C₅H₆AgNO₃ (P2₁) by r2SCAN+rVV10 => distance to the next valence band 0.00 eV
KSO₂Br (Pmmn) by r2SCAN+rVV10 => distance to the next valence band 0.00 eV
Cs₃BaPb₂Br₉ (P-3m1) by r2SCAN+rVV10 => distance to the next valence band 0.96 eV
Zn₂SnGeN₄ (I-4) by r2SCAN => distance to the next valence band 0.00 eV
CsLa₂AgSe₄ (Cmcm) by r2SCAN+rVV10 => distance to the next valence band 0.00 eV
Al2GeBr8 (C2/m) by r2SCAN+rVV10 => distance to the next valence band 0.37 eV
BaBiO₂F (P2₁/m) by r2SCAN => distance to the next valence band 0.64 eV
NaLuS2 (R-3m) by r2SCAN => distance to the next valence band 0.00 eV
MgCdP₂O₇ (C2) by r2SCAN => distance to the next valence band 0.24 eV
BaTe3O7 (P21/c) by r2SCAN => distance to the next valence band 0.00 eV
Na₂AgAlAs₂ (Ibam) by r2SCAN => distance to the next valence band 0.45 eV
KF4 (P4/mbm) by r2SCAN => distance to the next valence band 0.00 eV
NaBa4B3N6 (Im-3m) by r2SCAN => distance to the next valence band 0.00 eV
Sc₂Se₂S (Immm) by r2SCAN => distance to the next valence band 0.21 eV
Sr₁₁Cd₆Sb₁₂ (C2/m) by r2SCAN+rVV10 => distance to the next valence band 0.07 eV
C₁₀H₂₀Cl₃NbO₂ (P-1) by r2SCAN+rVV10 => distance to the next valence band 0.00 eV
BaPa2N4 (Fd-3m) by r2SCAN => distance to the next valence band 0.00 eV
KNbCl₆ (C2/c) by r2SCAN+rVV10 => distance to the next valence band 0.00 eV
RuSbAs (Pmn21) by r2SCAN => distance to the next valence band 0.00 eV
Nd₅As₄O₁₂Cl₃ (P2/c) by r2SCAN => distance to the next valence band 0.00 eV
MgZnGe₂O₆ (C2/c) by r2SCAN => distance to the next valence band 0.00 eV
C13H18N2O6 (P-1) by r2SCAN+rVV10 => distance to the next valence band 0.19 eV
Cs₂TlBr₅ (Pnma) by r2SCAN+rVV10 => distance to the next valence band 0.00 eV
Rb2K2HgAs2 (R-3m) by r2SCAN+rVV10 => distance to the next valence band 0.20 eV
Sr₃(BO₃)₂ (C2/m) by r2SCAN => distance to the next valence band 0.23 eV
Rb₂CeUO₆ (Fm-3m) by r2SCAN => distance to the next valence band 0.00 eV
C3H10CdNO7P (Cc) by r2SCAN+rVV10 => distance to the next valence band 0.00 eV
Cs₄HClF₂ (P2/m) by r2SCAN+rVV10 => distance to the next valence band 2.38 eV
C₁₁H₁₁ClO₃ (P2₁) by r2SCAN+rVV10 => distance to the next valence band 0.00 eV
Sr₃GaHO₄ (I4/mcm) by r2SCAN => distance to the next valence band 0.31 eV
Cs₄Y₃ScSe₈ (R-3m) by r2SCAN+rVV10 => distance to the next valence band 0.00 eV
Ba₂Ti₆O₁₁N₂ (Cm) by r2SCAN => distance to the next valence band 0.12 eV